DFT results

Calculations on isolated Mo(ads) at step B (triangular microfacet) of Ir(111) with r²SCAN+rVV10 (remark: the program warned about an electronic state) yield an energy at the step's foot relative to the terrace of -0.982 eV.

With ωB97M-V/SMD//B3LYP-D4, we obtain for the third transition state in the aqueous cleavage of the Si-N bond of Si(OSiH3)2(NH2)-NHSiH3 (a cluster model of silicon oxynitride) by F⁻ (3 further explicit waters, etchant at 1 mol/L, associative path; at this point: Si-O forms and H transfer) a Si-N Wiberg bond order (bond to the leaving group) of 0.72, an intrinsic atomic orbital charge on the central Si of 1.82 e, an intrinsic atomic orbital charge on the leaving N of -1.17 e and a Si-O Wiberg bond order (forming bond) of 0.12.